First-principles data

SiH3N(CH3)2 adsorbed on Ni/Si-terminated NiSi(111) precovered with 3.5 N(CH3)2 per nm², 1.16 nm² cell | r2SCAN+rVV10//rev-vdW-DF2 (remark: the same calculation in rev-vdW-DF2 missed its lab check on clean surfaces; an adsorbed state may be short-lived; it may split as it lands; it binds differently on the clean surface) | change in adsorption energy from the clean surface (positive if weaker): 0.98 eV
CH3CH(CH3)OH(ads) on Mo(110) precovered with cyclopentadienyl (Cp) groups at 2.3 per nm², in-plane cell area 1.75 nm² | optB88-vdW//rev-vdW-DF2 (remark: the same calculation in rev-vdW-DF2 missed its lab check on clean surfaces; the clean surface's cell may differ in width) | change in adsorption energy from the clean surface (positive if weaker): 0.20 eV
MeCp-precovered Ir(211) (1.6 ligands/nm²) with adsorbed NH2, in-plane cell area 1.82 nm² | RPBE//rev-vdW-DF2 (remark: the same calculation in rev-vdW-DF2 missed its lab check on clean surfaces; the clean surface's cell may differ in width) | change in adsorption energy from the clean surface (positive if weaker): 0.21 eV
Si3H8 adsorbed on Si-terminated IrSi(011) (axes b < a < c) precovered with 7.6 Si per nm², 1.57 nm² cell | RPBE//rev-vdW-DF2 (remark: the same calculation in rev-vdW-DF2 missed its lab check on clean surfaces; an adsorbed state may be short-lived; it may split as it lands; it binds differently on the clean surface) | change in adsorption energy from the clean surface (positive if weaker): -0.06 eV